First-principles data

Task: estimate the DFT (r2SCAN) result for Rb6Ti2O7 (P21/c).
Answer: calculated smallest direct gap 3.91 eV

Task: estimate the r²SCAN+rVV10 result for Rb3LuP2S8 (P21).
Answer: lutetium electric field gradient (Vzz) -12.5 ×10²¹ V/m², asymmetry parameter of the electric field gradient at Lu 0.39, absolute value of eQV_zz/h at the lutetium nucleus 1057 MHz and highest Lu NQR frequency 223 MHz

Q: What does hybrid DFT (HSE06) give for RbH2SI (Pmma)?
A: The calculated smallest direct gap is 4.80 eV, the calculated fundamental gap including spin–orbit effects is 4.56 eV and the calculated Eg^dir (with SOC) is 4.56 eV.

Q: What does DFT (r2SCAN) give for Y3Cu2Sn4 (C2/m)?
A: The Y 4d electron count per atom (filled states) is 2.2, the normalized first moment of the occupied Y 4d projected density of states about EF is -2.38 eV, the Cu 3d electron count per atom (filled states) is 9.7, the normalized first moment of the occupied Cu 3d projected density of states about EF is -3.56 eV, the Sn 5s electron count per atom (filled states) is 1.4 and the normalized first moment of the occupied Sn 5s projected density of states about EF is -7.87 eV.

Q: What does r²SCAN+U give for NaTi2Cl6 (C2/m)?
A: The volume per atom is 24.0 Å^3/atom.

Q: What does r²SCAN + spin-orbit coupling give for Cr3Al (Fm-3m)?
A: The spin part of the magnetisation is 0.65 T.

Q: What does DFT (r2SCAN) give for Tb5Ge3B (P63/mcm)?
A: The interband contribution to ε2 at 0.5 eV is 33, the interband contribution to ε2 at 0.75 eV is 25, the interband contribution to ε2 at 1 eV is 25, the interband contribution to ε2 at 1.25 eV is 23, the interband contribution to ε2 at 1.5 eV is 19 and the interband contribution to ε2 at 2 eV is 15.

Task: estimate the r²SCAN shifted to the HSE06 gap result for LiIrF5 (C2/c).
Answer: principal refractive index at 589 nm (3° from a) 1.74, index of refraction for b-polarized light (589 nm) 1.74 and n(589 nm) nearly ⊥ ab 1.77

Q: What does DFT (r2SCAN) give for MnFeZnN (R3m)?
A: The heat of formation is -0.16 eV atom⁻¹.

Q: What does DFT (r2SCAN) give for monocalcium aluminate (P21/m)?
A: The calcium electric field gradient (Vzz) is 1.77 ×10²¹ V/m², the asymmetry parameter of the electric field gradient at Ca is 0.94, the absolute value of eQV_zz/h at the calcium nucleus is 1.75 MHz and the highest Ca NQR frequency is 0.338 MHz.

Q: What does r²SCAN + spin-orbit coupling give for MnFeGe (P-3m1)?
A: The spin part of the magnetisation is 0.50 T.

Task: estimate the r²SCAN+rVV10 result for Ag2HgSI2 (Cmc21).
Answer: E above hull 5 meV atom⁻¹, E_coh 2.44 eV atom⁻¹, ρ 6.34 g/cm3 and formation enthalpy with spin-orbit coupling -0.253 eV atom⁻¹
Experiment gives Ag2HgSI2 (orthorhombic) a density of 6.35 g/cm³ (X-ray density).

Task: estimate the DFT (r2SCAN) result for Mg2GaAs (Cm).
Answer: abs. cross section per particle volume (small sphere in water, 400–700 nm) 10 μm²/μm³ and abs. cross section per particle volume (small sphere in water, 700–1350 nm) 3.5 μm²/μm³

Q: What does r²SCAN+rVV10 give for germanium arsenide (R3m)?
A: The minimum germanium–arsenic bond distance d_min is 2.45 Å.

Q: What does hybrid DFT (HSE06) give for Tl5Te2Cl (I4/mcm)?
A: The calculated smallest direct gap is 0.24 eV, the calculated fundamental gap including spin–orbit effects is 0.09 eV and the calculated Eg^dir (with SOC) is 0.10 eV.

Q: What does DFT (r2SCAN) give for LaAu3In (Cmcm)?
A: The width of the hyperbolic frequency range is 0.00 eV and the average imaginary part of the interband relative permittivity (800–2500 nm) is 42.